Sc2InAl2N5 (space group Immm), +3% uniaxial strain along [100], other dimensions held; r²SCAN+rVV10; calculated band gap 1.81 eV
YSc3InN5 (space group R3m); DFT (PBEsol); energy of formation -1.56 eV per atom